| formula | system | method | remark | result |
|---|---|---|---|---|
| P21/c HfO2 with 12.5% of the cations replaced by Ce | clamped to the polar phase's (111) plane at +2% biaxial strain, in its own lowest orientation, one quasi-random Hf28Ce4O64 cell | r²SCAN+rVV10 | not checked against measurements | energy relative to the polar Pca21 film 6.3 meV per formula unit |
| Ga1 N1 | pair made of a cadmium substitutional on gallium and a cadmium substitutional on gallium, net spin 1 μB at charge -1 and 0 μB at charge -2 | DD-r²SCAN | the pair isn't bound at some charges; such values missed their lab check | vertical emission energy if radiative (electron capture at charge -1) 1.64 eV; vertical photoionization energy (electron release from charge -2) 2.50 eV; vertical emission energy if radiative (hole capture at charge -2) 1.19 eV; vertical photoionization energy (hole release from charge -1) 2.05 eV |